[r²SCAN+rVV10] tetragonal (P42/nmc) ZrO2 with N on 3.12% of the anion sites and H on 3.12% of the anion sites, relaxed lattice, Zr32O60N2H2 simulation cell: effective coordination number (ECN) of Zr = 6.8, d_mean(Zr), bond length = 2.158 angstrom, effective coordination number (ECN) of O = 3.4, d_mean(O), bond length = 2.159 angstrom, effective coordination number (ECN) of H = 3.1, d_mean(H), bond length = 2.156 angstrom
[r²SCAN+rVV10] tetragonal-phase ZrO2 with space group P42/nmc, in-plane cell vectors of the polar phase's (111) plane scaled by 0% biaxial strain, own orientation of lowest energy: effective coordination number (ECN) of Zr = 6.6, d_mean(Zr), bond length = 2.154 angstrom, effective coordination number (ECN) of O = 3.3, d_mean(O), bond length = 2.154 angstrom
[r²SCAN+rVV10] BaZrO3 perovskite, (001) film, 0% epitaxial strain, I4/mcm structure (remark: not checked against measurements; its symmetry isn't settled): ECN of Zr = 6, maximum deviation of zirconium from its ideal crystallographic position = 0.00 angstrom, maximum deviation of oxygen from its ideal crystallographic position = 0.09 angstrom
[r²SCAN+rVV10] non-polar orthorhombic (Pbcn) HfO2 with Zr on 50% of the cation sites, with the dopants filling adjacent cation planes in turn, normal to the polar phase's b axis, relaxed lattice, Hf16Zr16O64 simulation cell: effective coordination number (ECN) of Zr = 5.8, d_mean(Zr), bond length = 2.098 angstrom, effective coordination number (ECN) of Hf = 5.8, d_mean(Hf), bond length = 2.080 angstrom, effective coordination number (ECN) of O = 2.9, d_mean(O), bond length = 2.088 angstrom